Computed values

## Li₄AsH (Cmc2₁)
r2SCAN+rVV10 results
theoretical band gap: 2.14 eV

## AgLi₂SiO₄ (C2/c)
HSE06 results
theoretical band gap: 2.04 eV

## CuAu-ordered Ga2SbAs (P-4m2)
HSE06 results
theoretical band gap: 0.66 eV
expt.: GaAs0.5Sb0.5 (alloy, F-43m): band gap = 0.81 eV

## Si₂Te₃ (R3̄)
HSE06 results
theoretical band gap: 2.01 eV
expt.: Si2Te3 (hexagonal, P-31c): band gap = 1.89 eV

## BaRb₆I₈ (Fm3̄m)
HSE06 results
theoretical band gap: 4.96 eV

## Au₃SbSe₄ (P1̄)
r2SCAN+rVV10 results
theoretical band gap: 0.00 eV

## AlCoMgCu₄Cs₄F₂₄ (P2/m)
r2SCAN+U results
theoretical band gap: 1.19 eV

## Mg₂LiSi₄N₇ (P2₁)
HSE06 results
theoretical band gap: 5.85 eV

## Sn₃Mg₂O₈ (P6₃mc)
HSE06 results
theoretical band gap: 3.96 eV

## Ti₃Fe₈O₁₈ (C2/m)
HSE06 results
theoretical band gap: 3.21 eV

## ClF·HF (P2₁)
rev-vdW-DF2 results
theoretical band gap: 2.23 eV

## V₄CuO₁₁ (Cm)
r2SCAN+U results
theoretical band gap: 1.51 eV